DFT results

When tetragonal Ba11Sr4 (P42/mnm) is calculated with r²SCAN, the heat of formation is 0.0 eV/atom.